With HSE06 ΔSCF on r²SCAN geometries, we obtain for a Zn atom (neighbours O at 1.93, 1.97, 1.98 and 2.13 Å; nearest metal Zn at 2.78 Å; 2.7 Å from the defect) at interstitial H (charge +1; as a hydroxyl; nearest metals Zn at 2.5 Å, Zn at 2.5 Å, Zn at 2.7 Å, Zn at 2.7 Å and In at 2.8 Å) in amorphous In-Zn oxide (In:Zn = 1:2) (remark: not checked against measurements; a learned potential made the glass; without the cell's charged background, about 0.2 eV higher per unit of positive charge) a zinc 2p core-level binding energy minus its mean value in the film without defects of 0.40 eV.

Calculations on aqueous-phase [Ce(C₂HO₄)(H₂O)₈]3+ (capped square antiprismatic, singlet, ligand bound by 1 carboxyl O, protonated at carboxyl O; ligand, in any protonation state: oxalate) with B3LYP-D4/C-PCM with 12 explicit outer waters yield a mean Ce–O_carboxyl distance of 2.264 Å, an average cerium–water bond length of 2.482 Å, a n_HB donated to outer-shell waters of 14 and a n_HB accepted from outer-shell waters of 4.

With r²SCAN+rVV10, we obtain for polar orthorhombic (Pca21) ZrO2 with Sn on 6.25% of the cation sites ((111) film at +2% biaxial strain, one quasi-random Zr30Sn2O64 cell, uniform polarization reversal with oxygen crossing the cation planes, through Pbcm) an average anion displacement during polarization switching, measured against the cations of 0.788 Å and a mean effective charge of an anion over its switching displacement of -2.04 e.

With HSE06 on r²SCAN geometries, we obtain for a Zn atom (bonded to 4 O; 3.65 Å from the defect) at an O vacancy holding two H (charge +2; as one H on metal and a hydroxyl; the missing O was bonded to 1 In, 1 Ga and 1 Zn; nearest metals Ga at 2.1 Å, Zn at 2.2 Å, In at 2.7 Å, Ga at 2.8 Å and Zn at 3.1 Å) in a-InGaZnO (In:Ga:Zn = 1:4:1) (remark: such values missed their lab check; a learned potential made the glass) an electric quadrupole interaction constant C_Q(⁶⁷Zn) of 22.5 MHz.

Calculations on missing O atom with 2 H atoms added, near the boundary of monoclinic HfO₂(001) on amorphous SiO₂ (d = 2.5 Å from interface 1 into m-HfO₂) with DFT-HSE06 (remark: one site in one model; this method missed its lab check) yield an isotropic Hf-177 hyperfine coupling constant of the atom with the largest spin density, charge state +1 of -4.5 MHz.

Calculations on MoO2I2 adsorbed on Mo(321) precovered with 5.4 Si per nm² (1.11 nm² cell) with rev-vdW-DF2 (remark: it may split as it lands) yield a r_max(Mo–O), adsorbate-internal bonds of 2.17 Å.

With PBE0-D3(BJ)//ωB97X-D3(BJ), we obtain for the gas-phase protolysis NbH3Cp2 + HI → NbH3CpI + CpH (remark: the same calculation in ωB97M-V missed its lab check on activation energies; one step's saddle wasn't found in DFT) a ΔH_TS (298 K, singlet, step 2 of 2, vs. separated reactants) of 124.7 kJ mol⁻¹.

With transition-state theory on rev-vdW-DF2//r²SCAN+rVV10, we obtain for the etch step SF6(g) → F (on 2 Zr) + SF5 (on 1 O and 1 Zr) (SF6 breaking its S-F bond) on bare monoclinic ZrO2(001) (1.07 nm² cell) (remark: not checked against measurements; a lower path may exist; the surface is metastable, as it has a lower form) a log10(rate/s⁻¹) per free site, from the gas at 1 Torr and 25 °C of -7.5, a log10(rate/s⁻¹) per free site, from the gas at 1 Torr and 250 °C of -2.7, a log10(rate/s⁻¹) per free site, from the gas at 1 Torr and 600 °C of 0.1, a log10(k/s⁻¹) from the adsorbed state at 25 °C of -0.2, a log10(k/s⁻¹) from the adsorbed state at 250 °C of 5.8 and a log10(k/s⁻¹) from the adsorbed state at 600 °C of 9.1.